Simulation summary

Formula & Space group & System & expt. & Method & Remark & Result \\
\hline
GaZr$_3$O & No. 63 & neutral Ga-on-Zr antisite (15-fold site), 30-atom cell & - & LDA & - & mean density of states in a window of roughly ±0.4 eV centred on E$_F$ 0.614 states/eV per atom \\
Nb2VAu2 & I4/mmm & Mo substituting for V, 1 in 5 & - & rMGGAC & - & mean density of states in a window of roughly ±0.4 eV centred on E$_F$ 0.666 states/eV per atom \\
MoZr$_{11}$Hf$_4$C$_8$N$_8$ & No. 42 & - & - & HSE06 & - & mean density of states in a window of roughly ±0.4 eV centred on E$_F$ 0.224 states/eV per atom \\
SnPd$_6$Mg$_5$ & No. 10 & - & - & SevenNet-0 (machine-learned potential) & doubtful & bulk modulus K 98 GPa \\
Cu$_2$Ti$_4$O & No. 227 & Hf-for-Ti substitution (6-fold site), 1 in 16 & - & PBEsol+DMFT & - & largest persistent d-electron local moment in the paramagnet 0.439 Bohr magnetons; largest instantaneous d-electron local moment 1.685 Bohr magnetons \\
FeTeO3F & P21/c & (001) surface, 12.3 Å film & - & PBEsol & not the ground state & surface energy 1.08 J/m^2 \\
CdMgSeTe & No. 160 & (11$\bar{2}$0) surface plane, 8.8 Å film & - & HISS+SOC & - & ionization energy 6.25 eV \\
ordered CdSe$_{0.5}$Te$_{0.5}$ & No. 26 & (110) surface plane, 11.5 Å film & - & r2SCAN & - & electron affinity 4.12 eV \\
Ni$_5$Ir$_3$Si$_8$ & No. 8 & neutral Ni vacancy (next to 2 Ir, 2 Ni and 6 Si), 32-atom cell & - & HSE06 & - & mean density of states in a window of roughly ±0.4 eV centred on E$_F$ 0.171 states/eV per atom \\
Ti$_4$Pb$_2$O$_9$F$_2$ & No. 12 & neutral Pb vacancy, 34-atom cell, from the pure elements & - & MACE-MPA-0 (machine-learned potential) & - & formation energy 3.79 eV \\
ordered CdS$_{0.4}$Te$_{0.6}$ & No. 44 & - & - & HISS & - & calculated E$_{gap}$ 1.51 eV \\
AlAu & No. 129 & neutral C at an interstitial site, 32-atom cell, Al-rich & - & N12 & doubtful: it includes the strain energy of another functional's geometry & formation energy 3.08 eV \\
YAgS2 & C2 & (100) surface, 13.3 Å film & - & r2SCAN & - & electron affinity 4.24 eV \\
WSeTe & No. 59 & 2D form, 1 layer & - & optB86b-vdW & doubtful: it includes the strain energy of another functional's geometry & formation energy -0.20 eV atom⁻¹ \\
MgAg6Bi & P-6m2 & - & - & r2SCAN & - & lattice parameter a 6.084 Å; lattice constant c 4.790 Å \\
Al$_2$Ga$_2$HgMgS$_6$Se$_2$ & No. 1 & - & - & HSE06 & doubtful & directionally averaged hole effective mass (harmonic mean) 0.578 m0 \\
SnInNi$_6$ & No. 123 & neutral Ni vacancy (next to 4 In and 8 Ni), 32-atom cell & - & r2SCAN & - & mean density of states in a window of roughly ±0.4 eV centred on E$_F$ 0.781 states/eV per atom; degree of spin polarisation around E$_F$ -35.83 %; max. atomic spin moment m$_s$ 0.418 Bohr magnetons \\
HfPtGa & P-62c & Ta substituting for Hf, 1 in 12 & - & PBEsol & - & energy of substitution 1.33 eV \\
Co$_2$LaSiP & No. 107 & - & - & MACE-MPA-0 (machine-learned potential) & - & elastic modulus C$_{44}$ 84.81 GPa; Poisson's ratio (Hill) 0.264; polycrystalline longitudinal sound velocity 5.491 km/s; transverse sound velocity v$_t$ of the polycrystalline aggregate 3.109 km/s; elastic Debye temperature θ$_D$ 411.2 K \\
SnCuAu$_4$Mg$_2$ & No. 166 & (10$\bar{1}$0) surface plane, 5.3 Å film & - & HSE06 & - & work function φ 4.56 eV \\
Al$_9$Ga$_{13}$In$_2$N$_{15}$P$_9$ & No. 8 & middle pair & - & SevenNet-l3i5 (machine-learned potential) & doubtful: the cells may differ in a second way, such as a distortion that only some of them made, so their differences needn't come from the stated change & pair binding energy (negative = bound) -0.724 eV \\
ScYN$_2$ & No. 141 & (110) surface plane, 13.3 Å film & - & r2SCAN+D3(BJ)-ATM & - & calculated smallest valence-to-conduction band gap at the same k-point 1.064 eV \\
Hf3Ta3NbC7 & P1 & neutral Hf vacancy (site 3 of 3), 28-atom cell & - & r2SCAN+D3(BJ) & - & mean density of states in a window of roughly ±0.4 eV centred on E$_F$ 0.213 states/eV per atom \\
SnGdO & No. 129 & - & - & PBEsol & - & lattice parameter a 3.934 Å; lattice constant c 7.848 Å \\
Cu3Au-type Pt$_3$V & - & - & Pt3V (phase not stated): ordered moment 1 μB (for V, 1.7 K, atomically ordered) & r2SCAN+D3(BJ)-ATM & - & mean density of states in a window of roughly ±0.4 eV centred on E$_F$ 0.880 states/eV per atom; degree of spin polarisation around E$_F$ 56.55 %; max. atomic spin moment m$_s$ 1.755 Bohr magnetons \\
HfGeO$_4$ & No. 113 & (100) surface plane, 11.6 Å film & - & TASK & - & calculated smallest valence-to-conduction band gap at the same k-point 4.776 eV \\
Ta$_6$BaO$_{16}$ & No. 38 & P-for-O substitution (site 4 of 10), 1 in 32 & - & r2SCAN & - & net spin magnetization integrated over the cell 1 Bohr magnetons; max. atomic spin moment m$_s$ 0.484 Bohr magnetons \\
Hf8Al2C3N3 & P-3m1 & O substituting for N (site 2 of 2), 1 in 9 & - & r2SCAN & - & mean density of states in a window of roughly ±0.4 eV centred on E$_F$ 0.263 states/eV per atom \\
Ti2TaNi2Al5 & P4/mbm & (100) surface, 4.3 Å film & - & PBEsol & - & mean density of states in a window of roughly ±0.2 eV centred on E$_F$ 0.903 states/eV per atom \\
1T-SiTe$_2$ & - & Mn-for-Si substitution, 1 in 9 & - & HSE06 & - & degree of spin polarisation around E$_F$ 5.04 %; max. atomic spin moment m$_s$ 3.826 Bohr magnetons \\
Ti2Co2Al & P4/mbm & (100) surface, 13.5 Å film & - & vdW-DF3-opt2 & - & mean density of states in a window of roughly ±0.2 eV centred on E$_F$ 0.688 states/eV per atom \\
24R-SiC & - & Cu-for-Si substitution (site 5 of 8), 12.5% Cu & - & BEEF-vdW & doubtful & net spin magnetization integrated over the cell 0.120 Bohr magnetons; max. atomic spin moment m$_s$ 0.032 Bohr magnetons \\